Simulation summary

[r2SCAN+D3(BJ)] tetragonal Ag4CuIn in P4/mmm, neutral Ag-site vacancy (V_Ag) (12-fold site), 24-atom host supercell, chemical potentials taken from the elemental phases: E_form = 0.63 eV
[HSE06] hexagonal La6AlSb2(10-10) in P-62m, t_film = 7.3 Å (remark: doubtful: it includes the strain energy of another functional's geometry): specific surface energy = 0.83 J/m2
[r²SCAN] hexagonal HfNiAl in P-62m, Ni-site Au (Au_Ni) (6-fold site), substituted fraction x = 1/9: substitution energy = 0.74 eV
[optPBE-vdW] monoclinic MgPb4Se5(010) in C2/m, t_film = 8.4 Å (remark: doubtful: it includes the strain energy of another functional's geometry): specific surface energy = 0.40 J/m2
[PBEsol] cubic ordered FeGa0.5Al0.5 in Fm-3m, neutral Al-on-Ga antisite defect (Al_Ga), 32-atom host supercell, chemical potentials taken from the elemental phases: E_form = -0.50 eV
[PBEsol] tetragonal Mn3Co4Pt in P4mm, neutral Co-site vacancy (V_Co) (next to 4 Co and 8 Mn), supercell of 32 atoms (remark: doubtful): average outward displacement of the defect's nearest neighbors = -0.022 Å, maximum host-atom displacement = 0.040 Å
[HSEsol] rhombohedral Au2AgZn4(10-11) in R-3m, t_film = 3.7 Å: vacuum work function = 3.84 eV
[r2SCAN+SOC] La2Zn3Ga4Sn in C222, Al substituting for Ga (site 2 of 3), 1 in 12: N(E) within ~0.4 eV of EF = 0.276 states/eV per atom
[r²SCAN] TlGeSbBr6 in P312, (11-20) surface, 10.7 Å film (remark: doubtful: the cells may differ in a second way, such as a distortion that only some of them made, so their differences needn't come from the stated change): calculated electronic band gap = 2.49 eV
[r2SCAN+rVV10] monoclinic ordered HfTaSeTe2.5S0.5 in Cm (remark: doubtful: the cells may differ in a second way, such as a distortion that only some of them made, so their differences needn't come from the stated change): mass per unit volume = 7.975 g/cm^3, nearest-neighbor distance averaged over all atoms = 2.632 Å, average distance from Te to its 3 nearest neighbors = 2.865 Å, average distance from S to its 3 nearest neighbors = 2.468 Å
[r²SCAN] orthorhombic ordered BaMgAl0.5Ga0.5 in Imma: mass per unit volume = 3.689 g/cm^3, nearest-neighbor distance averaged over all atoms = 3.120 Å, a-axis length = 6.811 Å, b-axis length = 6.844 Å, unit cell dimension c = 16.22 Å, average distance from Ga to its 4 nearest neighbors = 2.882 Å
[LDA] monoclinic tantalum trisulfide in P2_1/m: calculated electronic band gap = 0.00 eV; vs observed: TaS3 (phase not stated): optical gap 0.16 eV (charge density wave state, full gap 2Delta, optical conductivity)
[HSE06] 2H-CuAlO2 in P63/mmc, Co substituting for Al, 1 in 8: a-axis length = 2.852 Å, unit cell dimension c = 11.28 Å, average distance from the impurity site to the 6 nearest atoms = 1.916 Å, volumetric strain based on volume per atom = -0.228 %
[PBEsol] AgP2F12, 2D sheet (remark: doubtful: the average over energy may be far from the value at the Fermi level itself, and can even change the other way): N(E) within ~0.4 eV of EF = 0.188 states/eV per atom
[HSE06] orthorhombic Hf2ZrCoCu2Al3 in Amm2 (remark: doubtful: it includes the strain energy of another functional's geometry): formation energy from the elements = -0.43 eV per atom
[BEEF-vdW] cubic ordered V3Sn0.5Ge0.5 in Pm-3, neutral Sn-site vacancy (v_Sn), 32-atom host supercell, chemical potentials taken from the elemental phases: E_form = 3.47 eV
[r2SCAN+rVV10+SOC] trigonal In4Ga2As3Sb3 in P3m1, In-site Sn (Sn_In) (site 4 of 4), substituted fraction x = 1/12: calculated occupied-unoccupied gap = 0.000 eV
[AM05] Hf2Ru6C in Fm-3m: N(E) within ~0.4 eV of EF = 1.054 states/eV per atom
[LDA] BaRhCu2 in R3m (remark: doubtful: it includes the strain energy of another functional's geometry): formation energy from the elements = -0.04 eV per atom
[r²SCAN] tetragonal CaLa4Se5 in I4/m, Se-site Cl (Cl_Se) (next to 1 Ca and 5 La), substituted fraction x = 1/15: substitution energy = 0.91 eV
[LAK] orthorhombic TaVO5 in Pnma, vanadium-site In (In_V), substituted fraction x = 1/4: total magnetic moment per cell = 2 μ_B, largest local magnetic moment (spin contribution) = 0.590 μ_B
[r2SCAN+rVV10] trigonal BaOsCoO6 in P312: largest local magnetic moment (spin contribution) = 0.530 μ_B
[MS-PBEl] B2 PdCu, Cu-site Ge (Ge_Cu), substituted fraction x = 1/16 (remark: doubtful: it includes the strain energy of another functional's geometry): substitution energy = -2.31 eV
[HSEsol+SOC] monoclinic TaWMo2N4 in C2, neutral W-on-Mo antisite defect (W_Mo) (site 2 of 2), supercell of 24 atoms: N(E) within ~0.4 eV of EF = 0.414 states/eV per atom